Calculations on a (001)-oriented surface of intermetallic Ni8Al (No. 139) (3.5 Å thick film) with PBEsol+SOC yield a surface energy γ of 2.54 J/m².
With r2SCAN meta-GGA, we obtain for ordered Ba4AuPTe0.5Se0.5S (No. 6) an effective mass of electrons of 1.00 mₑ.
Calculations on I incorporated on the Te sublattice (site 1 of 2) in Cu2MgSiSTe3 (No. 8) (1 out of 12) with r2SCAN meta-GGA yield a unit cell dimension a of 8.505 Å, a unit-cell parameter b of 8.406 Å, a c of 6.992 Å, an average distance from the dopant site to its 4 nearest neighbors of 2.848 Å and a volume change per atom of 1.374 %.
Calculations on a (101)-oriented surface of intermetallic Sc5IrNi4 (No. 123) (9.2 Å thick film) with r2SCAN meta-GGA yield an average nearest-neighbour interatomic distance of 2.624 Å, a slab thickness between the outermost nuclei of 8.692 Å and a min. internuclear distance of 2.526 Å.
With SCAN+rVV10, we obtain for HfZr5O6 (hafnium zirconium oxide) (No. 189) a ΔH_f of -3.02 eV/atom.
With HISS, we obtain for a neutral Hg-site vacancy in ordered Cd0.5Hg0.25Zn0.25Se (No. 38) (32 atoms per supercell) (remark: doubtful) a net spin magnetisation per cell of 2 μB.
With mBEEF, we obtain for ordered Sn0.2Ge0.8 (No. 12) (remark: doubtful) a DOS within ~0.4 eV of E_F of 0.112 states/eV per atom.
With optPBE-vdW, we obtain for a (10-10) thin film of intermetallic LaScPd2Ga2 (thickness ≈ 12 Å, Al substituted for the outermost Ga) a DOS within ~0.2 eV of E_F of 0.775 states/eV per atom.
With r2SCAN meta-GGA, we obtain for a (10-10)-oriented surface of intermetallic La3Pd2CuIn3 (No. 189) (19.7 Å thick film) a work function φ of 2.67 eV.
Calculations on As substituting for Ge (site 5 of 6) in Ge6C (C2/m) (1 in 24) with optB88-vdW (remark: doubtful: it includes the strain energy of another functional's geometry) yield an energy of substitution of 0.22 eV.
Calculations on the (10-11) surface of IrPd2Sn4 (R-3m) (10.8 Å film) with PET-OMat-S (machine-learned potential) yield a surface energy γ of 0.68 J/m².
With PET-OMAD-S (machine-learned potential), we obtain for Sc4Li2AlGa3 (Amm2) a v_t (polycrystal) of 3.038 km s⁻¹ and an elastic-constant Debye temperature T_D of 376.7 K.